Calculated properties

Calculations on monoclinic Ba<sub>6</sub>Se<sub>3</sub>TeS<sub>2</sub> [C2/m] with WC (remark: doubtful: it includes the strain energy of another functional's geometry) yield an E<sub>f</sub> of -2.0 eV/atom.

Calculations on monoclinic AuAg<sub>2</sub>TeSe<sub>3</sub>Br [Cm] with SCAN yield a CBM effective mass of 0.12 m_e.

With r2SCAN, we obtain for Zn2SnO4 [Imma] a volume per atom of 12 Å^3/atom.

With r2SCAN+rVV10, we obtain for trigonal Zn<sub>5</sub>CaS<sub>4</sub>Se<sub>2</sub> [P3m1] (remark: doubtful: it includes the strain energy of another functional's geometry) an E<sub>f</sub> of -1.1 eV/atom.

Calculations on orthorhombic Zn<sub>4</sub>CuRuLa<sub>2</sub> [Amm2] with vdW-DF-cx (remark: doubtful: it includes the strain energy of another functional's geometry) yield an E<sub>f</sub> of -0.3 eV/atom.

With HSE06, we obtain for cubic AuCa<sub>2</sub>P [Fm-3m] a computed energy gap of 0.6 eV.

With PBEsol+DMFT, we obtain for VSnO2 [R-3m] a largest persistent d-electron local moment in the paramagnet of 1.970 μ_B and a max. d-shell μ<sub>inst</sub> of 2.182 μ_B.

With PBEsol+D3, we obtain for monoclinic GaNaAs [C2/m] a volume per atom of 23 Å^3/atom.

With r2SCAN, we obtain for SrAu2Zn [R-3m] (remark: without LO-TO splitting) an ω<sub>max</sub>(Γ) of 164 cm⁻¹.

Calculations on Ag2SnSeTe2 [Cmc21] with PET-MAD-S 1.6 (machine-learned potential) yield an E<sub>f</sub> of -0.2 eV/atom.

Calculations on rhombohedral strontium plumbate [R-3] with r2SCAN yield a density ρ of 7.147 g/cc, an average nearest-neighbor distance of 2.223 Å, a unit-cell edge length a of 5.836 Å, a unit-cell edge length c of 16.20 Å and a ⟨d⟩ from the Sr site to its 6 NNs of 2.532 Å. In the lab, SrPbO3 (perovskite, Pnma) shows a density of 7.828 g/cm³ (from unit-cell volume).

With rVV10, we obtain for HgAlSBr [P3m1] a K<sub>0</sub> of 23 GPa.